First-principles data

## Sr7SnB6O18 (space group R-3), p-type conduction
r2SCAN with spin–orbit coupling results
remark: The holes are so heavy that they may hop rather than move in bands, which the calculation assumes
maximum power factor per unit relaxation time (PF/τ) at 300 K: 4.6 ×10¹⁰ W/(m K² s)
maximum power factor per unit relaxation time (PF/τ) at 600 K: 5.7 ×10¹⁰ W/(m K² s)
maximum power factor per unit relaxation time (PF/τ) at 900 K: 5.7 ×10¹⁰ W/(m K² s)

## Ga2SbS4 (space group P4/nnc), p-type conduction
r2SCAN with spin–orbit coupling results
maximum power factor per unit relaxation time (PF/τ) at 300 K: 9.8 ×10¹⁰ W/(m K² s)
maximum power factor per unit relaxation time (PF/τ) at 600 K: 14 ×10¹⁰ W/(m K² s)
maximum power factor per unit relaxation time (PF/τ) at 900 K: 16 ×10¹⁰ W/(m K² s)

## rhenium phosphide ReP3 (space group Pnma), electrons in the conduction band
r2SCAN with spin–orbit coupling results
remark: The undoped crystal's own electrons and holes change the coefficient by 10 μV/K or more up to 10¹⁹ per cm³ at 300 K, up to 10²⁰ at 600 K and up to 10²⁰ at 900 K, and the second set's often at heavier doping and lower temperature too. Those values hang on the gap, and on giving electrons and holes the same relaxation time. r2SCAN usually makes a gap too narrow. HSE06 gives these bands a gap of 0.39 eV
maximum power factor per unit relaxation time (PF/τ) at 300 K: 24 ×10¹⁰ W/(m K² s)
maximum power factor per unit relaxation time (PF/τ) at 600 K: 50 ×10¹⁰ W/(m K² s)
maximum power factor per unit relaxation time (PF/τ) at 900 K: 70 ×10¹⁰ W/(m K² s)

## zinc beryllium sulfide ZnBeS2 (space group Pmn21), p-type conduction
r2SCAN with spin–orbit coupling results
maximum power factor per unit relaxation time (PF/τ) at 300 K: 9.3 ×10¹⁰ W/(m K² s)
maximum power factor per unit relaxation time (PF/τ) at 600 K: 19 ×10¹⁰ W/(m K² s)
maximum power factor per unit relaxation time (PF/τ) at 900 K: 39 ×10¹⁰ W/(m K² s)